Simulation summary

NiAg<sub>3</sub>In<sub>8</sub> (P422)
functional: DFT-PBEsol
remark: doubtful: it includes the strain energy of another functional's geometry
enthalpy of mixing ΔH<sub>mix</sub> from the I4/mcm end members AgIn<sub>2</sub> and NiIn<sub>2</sub>: 15.44 meV atom⁻¹